Calculated properties

monoclinic InGaZnO4 (P2/m, monoclinic), Os_Ga, Ga and Zn ordered in rows, charge +3, spin 1, about Cs symmetry, nucleus: O with 1 Os at 1.80 Å, 1 Ga at 2.10 Å and 1 Zn at 2.19 Å, 1.8 Å from the atom with the most spin, mean of 2 alike / HSE06 / net p spin on the atom (in its PAW sphere): 0.110 electrons
the gas-phase dissociative ionization e⁻ + SiH2(SH) → SiH2⁺ + SH + 2 e⁻ / PBE0-D3(BJ)//ωB97X-D3(BJ) (remark: not checked against measurements) / thermochemical threshold energy at 0 K: 12.00 eV